First-principles data

| formula | case | method | remark | shortest In-O bond distance [Å] | max. In-O bond distance [Å] | indium–fluorine bond distance to the adsorbate [Å] |
|---|---|---|---|---|---|---|
| clean bixbyite In2O3(111) surface | surface In atom (bonded to 5 O, and to F of the adsorbate; 0.8 Å below the adsorbate-free surface's top heavy atom; one of 2 alike) beside reacted XeF2 (split into FXe (on O) and F (on In)), coverage 0.56 per nm² | r2SCAN+rVV10 | other products may be lower | 2.12 | 2.29 | 2.21 |